Computed values

Q: What does PBEsol give for tetragonal Cs2HfBr5I (space group I4mm, tetragonal) ((110) biaxial strain, ε = -1%)?
A: The average volume per atom is 36.0 Å3/atom.

Q: What does PET-OMAD-S+D3(BJ) (machine-learned potential) give for hexagonal Sr3Ca3As4Bi2 (space group P-62m, hexagonal)?
A: The average volume per atom is 29.0 Å3/atom.

Q: What does PBEsol give for tetragonal Hf6ZrTiN2 (space group P4/mmm, tetragonal)?
A: The average volume per atom is 17.4 Å3/atom.

Task: estimate the PBEsol result for tetragonal BaAgIn6 (space group P4/mmm, tetragonal).
Answer: average volume per atom 26.9 Å3/atom